Computed values

## Zn4SSe2Te in I-42m, -1% uniaxial strain along [001]
LDA results
average volume per atom: 22 A^3/atom

## BaAuO4 in No. 2
HSE results
average volume per atom: 16 A^3/atom

## KNaTl2Cl4 in P2/m
GGA-PBEsol results
average volume per atom: 29 A^3/atom

## Mg2Cd3ZnO6 in No. 5
HSE results
average volume per atom: 17 A^3/atom